Computed values

amorphous SiO2 with 4.1 OH/nm², reaction O-H* + HfCl4 → O-HfCl3* + HCl at a full inhibitor layer of CF3COOH (bound by CF3COOH + OH* → C2O2F3* + H2O; 3.4 per nm²), less one molecule per cell,, 1.45 nm² supercell
functional: ωB97M-V//r2SCAN+rVV10
remark: not checked against measurements; one patch of a glass that a learned potential made; the slab has a lower form
E_TS − E(separated reactants): -0.37 eV
E_a from the adsorbed state: 0.68 eV
transition-state destabilization by the inhibitor (positive if raised), inhibited minus uninhibited surface at their respective best sites: 0.35 eV
energy of the adsorbed products relative to the separated reactants: -0.55 eV
reaction energy from the separated reactants to the separated products: -0.52 eV